DFT results

With r²SCAN, we obtain for monoclinic NiGa2S4 (nickel thiogallate) (No. 5) a band centre from the valence band top (filled shells, S 3p) of -3.10 eV.
Calculations on K2Zr3OF12 (R-3m) with HSE yield a calculated band gap of 7.66 eV.
Calculations on monoclinic Ga2AgBa2 (No. 12) with r²SCAN yield a shear modulus of 12.8 GPa, a Young's modulus of 33.1 GPa, a Poisson ratio of 0.30, a density of 5.46 g/cm³, a hydrostatic bulk modulus of 26.6 GPa and a universal anisotropy index of 0.60.
With r²SCAN, we obtain for orthorhombic Al3Ga2Ti3 (No. 47) a field gradient Vzz (Ga) of -5.53 ×10²¹ V/m², a field gradient's asymmetry (Ga) of 0.67, a quadrupole coupling size (Ga) of 22.8 MHz and a highest NQR line (Ga) of 12.2 MHz.